Calculated properties

Q: What does r2SCAN+D4 give for lithium hydroxide (LiOH) (P4/nmm)?
A: The density is 1.54 g/cm³ and the energy above competing phases is 5 meV/atom.
In the lab, it shows a density of 1.46 g/cm³ (tetragonal, 298 K).

Q: What does RPBE give for K2CuAuI4 (Fmm2) (compare: mixture)?
A: The band gap in RPBE is 2.36 eV.